substrate-free HfO2 film 8 cation layers thick, cut parallel to the (110) plane of the monoclinic P21/c crystal, H2O coverage of 3 per 38 Å² on each side
functional: r2SCAN+rVV10
remark: not checked against measurements; sensitive to the arrangement of H; the k-mesh can miss a band edge
electron affinity (from the bulk band edge, mean of both faces): 1.57 eV

a free-standing (112) film of 6 cation layers cut from tetragonal (P42/nmc) ZrO2, indexed on a 3.6 × 3.6 × 5.2 Å cell, bare, held to its symmetry
functional: r2SCAN+rVV10
remark: not checked against measurements; keeps its phase only while its symmetry is held; the k-mesh can miss a band edge
electron affinity (from the bulk band edge, mean of both faces): 1.72 eV

unsupported 6-cation-layer (001) slab cleaved from ferroelectric o-Hf0.5Zr0.5O2 (Pca21), polar along c, Hf and Zr ordered in alternate layers, positive face with 3 adsorbed H2O minus 1 H⁺, negative face with 3 adsorbed H2O plus 1 H⁺, all per 26 Å²
functional: r2SCAN+rVV10
remark: not checked against measurements; some molecules are loosely bound and turn easily; sensitive to the arrangement of H; the k-mesh can miss a band edge
electron affinity (from the bulk band edge, polarization's positive face): 1.76 eV
electron affinity (from the bulk band edge, polarization's negative face): 0.82 eV